[r2SCAN+rVV10] F-43m GaSb(110) on Cmcm CaPtO3(110): work of separation = 1.97 J/m², shortest distance across = 1.85 Å, interface dipole = -0.787 eV